Calculated properties

When vacancy-mediated migration of Mo in Nb (Im3̄m, no. 229) (on Nb's site, paired with a vacancy of Nb) is calculated with r2SCAN, the net atomic charge of Mo from Bader analysis, lowest-energy state is -0.85 e, the Mo magnetic moment in the lowest-energy configuration is 0.0 μ_B, the relaxation volume in the lowest-energy state is -10.7 Å^3 and the shortest Mo–Nb interatomic distance in the most stable configuration is 2.79 Å.
When the reaction RhCp(CO)2* + O* → Rh(cyclo[CCHCHCHCH])(CO)2* + OH* on Rh(111) precovered with 10.2 O per nm² (1.57 nm² cell) is calculated with harmonic transition-state theory on rev-vdW-DF2 (remark: this method missed its lab check on clean surfaces' barriers; may be too fast, as any rise to the separated fragments isn't counted), the log10 of the forward rate constant in site⁻¹ s⁻¹ at 200 °C and unit coverages is -6.3, the log10 of the forward rate constant in site⁻¹ s⁻¹ at 300 °C and unit coverages is -2.9 and the log10 of the forward rate constant in site⁻¹ s⁻¹ at 400 °C and unit coverages is -0.5.